Q: What does rVV10 give for 2H-WS2 (space group P63/mmc)?
A: The computed largest energy gap near the Fermi level is 0.943 eV and the computed E$_{LUMO}$ − E$_{HOMO}$ is 0.943 eV.
Experimentally, it has a band gap of 1.35 eV (indirect).